Simulation summary

## Ca2InBi6 intermetallic [C2/m, no. 12]
r2SCAN+rVV10 results
G-modulus: 14.4 GPa
Young's modulus of elasticity: 38.1 GPa
Poisson ratio (ν): 0.32
mass density: 8.65 g cm⁻³
bulk modulus: 31.9 GPa
elastic anisotropy index Aᵁ: 3.6

## delta-RbPbI3
r2SCAN+rVV10 results
G-modulus: 7.6 GPa
Young's modulus of elasticity: 19.9 GPa
Poisson ratio (ν): 0.30
mass density: 5.28 g cm⁻³
bulk modulus: 16.5 GPa
elastic anisotropy index Aᵁ: 0.97

## ZrRu2RhB (zirconium ruthenium rhodium boride) [P4/mmm, no. 123]
DFT (r2SCAN) results
G-modulus: 148 GPa
Young's modulus of elasticity: 371 GPa
Poisson ratio (ν): 0.25
mass density: 9.80 g cm⁻³
bulk modulus: 249 GPa
elastic anisotropy index Aᵁ: 0.25

## CoRhAsO6 [P-31c, no. 163]
r2SCAN+U results
G-modulus: 84.8 GPa
Young's modulus of elasticity: 216 GPa
Poisson ratio (ν): 0.27
mass density: 6.00 g cm⁻³
bulk modulus: 147 GPa
elastic anisotropy index Aᵁ: 0.58

## PdPtCuIn [I-4m2]
DFT (r2SCAN) results
G-modulus: 56.3 GPa
Young's modulus of elasticity: 152 GPa
Poisson ratio (ν): 0.35
mass density: 13 g cm⁻³
bulk modulus: 172 GPa
elastic anisotropy index Aᵁ: 0.65

## Sr4CaFe2O6S2 [P-4m2, no. 115]
DFT (r2SCAN) results
G-modulus: 38.2 GPa
Young's modulus of elasticity: 99.8 GPa
Poisson ratio (ν): 0.31
mass density: 4.33 g cm⁻³
bulk modulus: 85.3 GPa
elastic anisotropy index Aᵁ: 0.71

## YScPd2Ga2 intermetallic [P-3m1, no. 164]
DFT (r2SCAN) results
G-modulus: 38.8 GPa
Young's modulus of elasticity: 103 GPa
Poisson ratio (ν): 0.33
mass density: 7.22 g cm⁻³
bulk modulus: 94.2 GPa
elastic anisotropy index Aᵁ: 0.55

## VRuIrZn [F-43m]
DFT (r2SCAN) results
G-modulus: 124 GPa
Young's modulus of elasticity: 321 GPa
Poisson ratio (ν): 0.30
mass density: 12.7 g cm⁻³
bulk modulus: 265 GPa
elastic anisotropy index Aᵁ: 0.09

## YRhGa3 intermetallic [Pm-3m, no. 221]
DFT (r2SCAN) results
G-modulus: 58.9 GPa
Young's modulus of elasticity: 151 GPa
Poisson ratio (ν): 0.28
mass density: 7.66 g cm⁻³
bulk modulus: 115 GPa
elastic anisotropy index Aᵁ: 0.13

## Sr3Ge2 [P4/mbm]
DFT (r2SCAN) results
G-modulus: 16.3 GPa
Young's modulus of elasticity: 41.9 GPa
Poisson ratio (ν): 0.29
mass density: 4.20 g cm⁻³
bulk modulus: 32.1 GPa
elastic anisotropy index Aᵁ: 2.6

## AgAlSeS [Cc, no. 9]
DFT (r2SCAN) results
G-modulus: 19.1 GPa
Young's modulus of elasticity: 52.0 GPa
Poisson ratio (ν): 0.36
mass density: 4.47 g cm⁻³
bulk modulus: 62.8 GPa
elastic anisotropy index Aᵁ: 0.72

## Sr2RhF7 [P21/c]
DFT (r2SCAN) results
G-modulus: 23.9 GPa
Young's modulus of elasticity: 64.0 GPa
Poisson ratio (ν): 0.34
mass density: 4.92 g cm⁻³
bulk modulus: 65.8 GPa
elastic anisotropy index Aᵁ: 1.0

## BaCaPt2Ga4 [Amm2]
DFT (r2SCAN) results
G-modulus: 25.8 GPa
Young's modulus of elasticity: 68.0 GPa
Poisson ratio (ν): 0.32
mass density: 8.02 g cm⁻³
bulk modulus: 58.7 GPa
elastic anisotropy index Aᵁ: 1.2

## KSrHgBi intermetallic [F-43m, no. 216]
r2SCAN+rVV10 results
G-modulus: 18.8 GPa
Young's modulus of elasticity: 45.9 GPa
Poisson ratio (ν): 0.22
mass density: 6.65 g cm⁻³
bulk modulus: 27.1 GPa
elastic anisotropy index Aᵁ: 0.02

## AgRhS2 (silver rhodium sulfide) [P2_1/m, no. 11]
DFT (r2SCAN) results
G-modulus: 25.3 GPa
Young's modulus of elasticity: 69.8 GPa
Poisson ratio (ν): 0.38
mass density: 5.90 g cm⁻³
bulk modulus: 94.2 GPa
elastic anisotropy index Aᵁ: 5.1

## Sr2CuO2Br2 [I4/mmm, no. 139]
r2SCAN+rVV10 results
G-modulus: 32.2 GPa
Young's modulus of elasticity: 77.9 GPa
Poisson ratio (ν): 0.21
mass density: 5.26 g cm⁻³
bulk modulus: 30.1 GPa
elastic anisotropy index Aᵁ: 3.0